Crystal  Space group  Theory  Energy of formation [eV/atom]
SrAu12Al6  R-3m, no. 166  r²SCAN  -0.37
V2CrRu3  Cmmm  r²SCAN  -0.20
Fr2WBr6  Fm-3m, no. 225  r2SCAN+U+rVV10  -1.32
ThRuOsGe2  I-4m2, no. 119  r²SCAN  -0.62
V2Rh6Pt  C2/m, no. 12  r²SCAN  -0.33
Fe4Ni7Zn  P-1, no. 2  r²SCAN  -0.07
ZrIrGa  Pnma  r²SCAN  -0.91
LaAsO3  P21/c, no. 14  r²SCAN  -2.67
PtScTaO6  P42nm  r²SCAN  -2.48
Ti2Mo4Ga3C3  C2/c, no. 15  r²SCAN  -0.42
In6Ga5  C2/m, no. 12  r²SCAN  0.06
Sr2(OH)2IBr  Cm, no. 8  r²SCAN  -2.11
SrSb2B4O12  C2/c  r²SCAN  -2.33
LiTl3Mo2O8  P63mc, no. 186  r²SCAN  -1.84
LaMnAuGe2  I-4m2  r²SCAN  -0.66
RbAgPdF5  Imma, no. 74  r²SCAN  -1.82
Nd4N2Se3  C2/c, no. 15  r²SCAN  -2.01
Tl3Ca2SbO6  C2/m, no. 12  r²SCAN  -1.82
BaMg10Zn2  Fmmm, no. 69  r²SCAN  -0.07
Y3GaSn2  Pnma, no. 62  r²SCAN  -0.77
Li6TlNbO6  R-3m, no. 166  r²SCAN  -2.19
Np2H2Br3Cl  P3m1, no. 156  r2SCAN+rVV10  -1.64
Zr3CrMn8  P1, no. 1  r²SCAN  -0.05
WNiPd4  C2/c, no. 15  r²SCAN  0.01
YSc5S6  C2/m, no. 12  r²SCAN  -2.12
Ca2PuO5  C2/c, no. 15  r²SCAN  -3.07
TlUSe2Cl  P21/m, no. 11  r2SCAN+rVV10  -1.38
holmium digermanate  P41212, no. 92  r²SCAN  -2.88
Rb2AuAsS4  P21/m, no. 11  r2SCAN+rVV10  -0.77
La2PdZn3  Pmm2  r²SCAN  -0.54
C17H15NO3  P-1, no. 2  r2SCAN+rVV10  -0.15
PtCu4Si  C2/m, no. 12  r²SCAN  -0.17